Computed values

Q: What does r2SCAN+rVV10 shifted to the HSE06 gap give for monoclinic K2LaYS4 in P2/m?
A: The long-wavelength refractive index is 2.14, the clamped-ion dielectric permittivity ε(∞) is 4.59, the n(589 nm) is 2.24, the long-wavelength Δn is 0.109, the Δn(589 nm) is 0.136 and the V-number is 15.

Q: What does DFT (r2SCAN) give for FePd6Sb in P4/mmm?
A: The NN Fe–Pd separation is 2.72 angstrom, the nearest-neighbour Pd–Pd distance is 2.72 angstrom and the NN Pd–Sb separation is 2.80 angstrom.

Task: estimate the r2SCAN+rVV10 shifted to the HSE06 gap result for monoclinic C12H8MnN2O4 in C2/c.
Answer: RI at 589 nm (along b) 1.63, principal refractive index at 589 nm (axis inclined 10° to c) 1.86 and refractive index (589 nm, nearly ⊥ bc plane) 1.95

Task: estimate the DFT (r2SCAN) result for orthorhombic EuPdCd in Pnma.
Answer: mean Bader charge on europium atoms 1.27 e, mean Bader charge on palladium atoms -1.12 e and mean Bader charge on cadmium atoms -0.14 e

Q: What does DFT (r2SCAN) give for monoclinic CuZnAl in P2_1/m?
A: The NN Zn–Al separation is 2.57 angstrom and the NN Cu–Al separation is 2.59 angstrom.

Q: What does r2SCAN+U+rVV10 give for monoclinic AgCuF5 in C2/m?
A: The net spin moment is 0.14 Bohr magnetons per atom.

Q: What does DFT (r2SCAN) give for tetragonal Hf3RuZn2 in P4/mmm (remark: metallic, and in good metals electrons carry most of the heat)?
A: The electronic thermal conductivity κe at room temperature estimated using the Wiedemann-Franz law is 25 W/m·K, the Pugh's ratio B/G is 2.08, the compressional wave velocity is 4.45 km s⁻¹, the sound velocity vT (shear mode) is 2.41 km s⁻¹, the average sound velocity is 2.69 km s⁻¹, the characteristic Debye temperature Θ is 309 K and the minimum lattice thermal conductivity is 0.77 W/m·K.

Task: estimate the DFT (r2SCAN) result for hexagonal La3IrIn5 in P-62m (remark: metallic, and in good metals electrons carry most of the heat).
Answer: Pugh's ratio B/G 1.70, compressional wave velocity 3.77 km s⁻¹, sound velocity vT (shear mode) 2.17 km s⁻¹, average sound velocity 2.41 km s⁻¹, characteristic Debye temperature Θ 239 K and minimum lattice thermal conductivity 0.50 W/m·K

Q: What does DFT (r2SCAN) give for tetragonal TiIr4Zn3 in I4/mmm?
A: The K0 is 241 GPa.

Q: What does DFT (r2SCAN) give for orthorhombic Y3NS2 in Immm?
A: The Im ε_inter at ħω = 3 eV is 1.6 and the Im ε_inter at ħω = 5 eV is 4.8.

Q: What does DFT (r2SCAN) give for EuHBr in P4/nmm?
A: The Pugh's ratio B/G is 1.59, the compressional wave velocity is 3.34 km s⁻¹, the sound velocity vT (shear mode) is 1.95 km s⁻¹, the average sound velocity is 2.17 km s⁻¹, the characteristic Debye temperature Θ is 235 K and the minimum lattice thermal conductivity is 0.53 W/m·K.

Task: estimate the DFT (r2SCAN) result for tetragonal SrAg2P4O12 in P4/nbm.
Answer: mh (∥ ab) 3.9 mₑ and mh* along c 2.3 mₑ